Compound; Symmetry; Case; Theory; Remark; Specific surface energy [J m⁻²]
Be₂AcLaO₅(100) surface; Cc; -; r²SCAN; -; 1.10
ScHfZrN3; I4mm; (001) surface; r²SCAN; -; 1.52
Sn₂Mn₃Li₃(0001) surface; P3̄m1; -; r²SCAN; -; 0.50
Pt4HfS6; C2/m; (100) surface; r²SCAN+D4; -; 0.73
Sn₂TeS₃Cl₂(001) surface; P1; -; r²SCAN+rVV10; -; 0.10
Al₃Te₅(001) surface; P2₁/c; -; r²SCAN; -; 0.31
NiMgO₂(001) surface; I4₁/amd; -; r²SCAN+U; -; 1.11
Al₃IrTa₂(202̄1) surface; P6₃/mmc; -; GGA-PBEsol; -; 2.30
AlZn₂CuS₄(110) surface; I4̄; -; r²SCAN; -; 0.73
ordered SrThAs₁.₅P₀.₅(112̄0) surface; R3̄m; -; r²SCAN+rVV10; -; 1.47
Cs₂Hf₂Ge₃Ta₂O₁₆(110) surface; Cmm2; -; r²SCAN; may be polar; 0.67
Na₂Ge₃P₃(001) surface; C2/m; -; r²SCAN; -; 0.29
A15 W3Si; Pm-3n; (110) surface; r²SCAN; -; 2.66
GePH; R3m; (10-17) surface; r²SCAN+rVV10; may be polar; 0.61
Os₂CaO₆(101̄1) surface; P3̄1m; -; r²SCAN; -; 1.00
Sn₇ZnO₈(101̄1) surface; R3; -; r²SCAN+rVV10; -; 0.57